DFT results

With r2SCAN+rVV10, for the best-conducting or the mean polarisation, we obtain for HgCaNa₂ (No. 99) a lowest plasmon energy (best-conducting or mean polarization) of 6.83 eV.
Calculations on 1T-rhodium ditelluride (No. 164) with r2SCAN+rVV10, for the best-conducting or the mean polarisation yield a lowest plasmon energy (best-conducting or mean polarization) of 19.30 eV.
With r2SCAN+rVV10, for the best-conducting or the mean polarisation, we obtain for Bi₇PdNa₈Sb₂ (No. 123) a lowest plasmon energy (best-conducting or mean polarization) of 3.66 eV.
Calculations on YB₂C₂ (No. 127) with r2SCAN+rVV10, for the best-conducting or the mean polarisation yield a lowest plasmon energy (best-conducting or mean polarization) of 1.66 eV.
With r2SCAN, for the best-conducting or the mean polarisation, we obtain for Pd₆Sr₂B (No. 225) (remark: above a zero of ε1 at 0.73 eV that is too damped to count) a lowest plasmon energy (best-conducting or mean polarization) of 11.75 eV.
With r2SCAN, for the best-conducting or the mean polarisation, we obtain for Al₅Pt₃Si (No. 156) (remark: above a zero of ε1 at 2.85 eV that is too damped to count) a lowest plasmon energy (best-conducting or mean polarization) of 18.09 eV.
With r2SCAN+rVV10, for the best-conducting or the mean polarisation, we obtain for Zn₂Ba₂I (No. 166) a lowest plasmon energy (best-conducting or mean polarization) of 10.48 eV.
Calculations on Pd₂ZrLi (No. 123) with r2SCAN, for the best-conducting or the mean polarisation (remark: above a zero of ε1 at 2.26 eV that is too damped to count) yield a lowest plasmon energy (best-conducting or mean polarization) of 10.56 eV.
With PBE, for the best-conducting or the mean polarisation, we obtain for BiCd₆Sr (No. 123) (wavelength: 633, thickness: 10) a lowest plasmon energy (best-conducting or mean polarization) of 8.39 eV.
With r2SCAN, for the best-conducting or the mean polarisation, we obtain for RuLuSi (No. 62) a lowest plasmon energy (best-conducting or mean polarization) of 18.73 eV.
Calculations on Zn₂BaGe₂ (No. 139) with r2SCAN, for the best-conducting or the mean polarisation yield a lowest plasmon energy (best-conducting or mean polarization) of 12.73 eV.
Calculations on In₂CdBa₃ (No. 164) (wavelength: 633, thickness: 10) with PBE, for the best-conducting or the mean polarisation yield a lowest plasmon energy (best-conducting or mean polarization) of 8.30 eV.
Calculations on anti-CdI2-type Ti2O (P-3m1) with r2SCAN+rVV10, for the best-conducting or the mean polarisation yield a lowest plasmon energy (best-conducting or mean polarization) of 6.78 eV.
Calculations on NbSiP (No. 129) with r2SCAN, for the best-conducting or the mean polarisation yield a lowest plasmon energy (best-conducting or mean polarization) of 20.71 eV.
With r2SCAN, for the best-conducting or the mean polarisation, we obtain for RuY₂Ge₂ (No. 12) (wavelength: 633, thickness: 10) (remark: above a zero of ε1 at 0.39 eV that is too damped to count) a lowest plasmon energy (best-conducting or mean polarization) of 16.41 eV.
Calculations on titanium(III) oxyfluoride (TiOF) (No. 59) with r2SCAN, for the best-conducting or the mean polarisation yield a lowest plasmon energy (best-conducting or mean polarization) of 2.71 eV.
Calculations on Nb₇BaO₉ (No. 123) with r2SCAN, for the best-conducting or the mean polarisation (remark: above a zero of ε1 at 0.63 eV that is too damped to count) yield a lowest plasmon energy (best-conducting or mean polarization) of 13.33 eV.
Calculations on CuBaSi (No. 194) with r2SCAN, for the best-conducting or the mean polarisation (remark: above a zero of ε1 at 0.88 eV that is too damped to count) yield a lowest plasmon energy (best-conducting or mean polarization) of 2.74 eV.
Calculations on Ca2Mg2In (I4/mmm) with r2SCAN, for the best-conducting or the mean polarisation yield a lowest plasmon energy (best-conducting or mean polarization) of 10.45 eV.
With r2SCAN, for the best-conducting or the mean polarisation, we obtain for Li2Mg6Si3 (Immm) a lowest plasmon energy (best-conducting or mean polarization) of 13.53 eV.
With PBEsol, for the best-conducting or the mean polarisation, we obtain for HgLi₉ (No. 166) (wavelength: 555, thickness: 10) a lowest plasmon energy (best-conducting or mean polarization) of 6.95 eV.
Calculations on In₉Ni₂K (No. 191) with r2SCAN, for the best-conducting or the mean polarisation yield a lowest plasmon energy (best-conducting or mean polarization) of 11.57 eV.
Calculations on ZnPtSr (No. 62) with r2SCAN+rVV10, for the best-conducting or the mean polarisation (remark: above a zero of ε1 at 1.76 eV that is too damped to count) yield a lowest plasmon energy (best-conducting or mean polarization) of 6.90 eV.
Calculations on TlTe3 (Cmcm) with r2SCAN+rVV10, for the best-conducting or the mean polarisation yield a lowest plasmon energy (best-conducting or mean polarization) of 12.85 eV.
With r2SCAN, for the best-conducting or the mean polarisation, we obtain for Nb2CS2 (R-3m) (remark: above a zero of ε1 at 0.56 eV that is too damped to count) a lowest plasmon energy (best-conducting or mean polarization) of 22.12 eV.
Calculations on ThAsPo2 (Cmcm) with r2SCAN+rVV10, for the best-conducting or the mean polarisation yield a lowest plasmon energy (best-conducting or mean polarization) of 15.31 eV.
Calculations on Al₂Pd₂Sr (No. 139) (wavelength: 633, thickness: 10) with PBEsol, for the best-conducting or the mean polarisation (remark: above a zero of ε1 at 3.34 eV that is too damped to count) yield a lowest plasmon energy (best-conducting or mean polarization) of 12.63 eV.
With r2SCAN, for the best-conducting or the mean polarisation, we obtain for antimony phosphide (SbP) (No. 160) a lowest plasmon energy (best-conducting or mean polarization) of 17.52 eV.
Calculations on Bi₂Sr₂IBr (No. 129) with r2SCAN, for the best-conducting or the mean polarisation yield a lowest plasmon energy (best-conducting or mean polarization) of 2.60 eV.
Calculations on Bi₂Cd₂Rb (No. 139) with r2SCAN+rVV10, for the best-conducting or the mean polarisation yield a lowest plasmon energy (best-conducting or mean polarization) of 1.30 eV.
With r2SCAN+rVV10, for the best-conducting or the mean polarisation, we obtain for ZnMgSrTe (No. 216) a lowest plasmon energy (best-conducting or mean polarization) of 11.88 eV.
Calculations on hafnium tritelluride (HfTe₃) (No. 63) with r2SCAN, for the best-conducting or the mean polarisation yield a lowest plasmon energy (best-conducting or mean polarization) of 17.96 eV.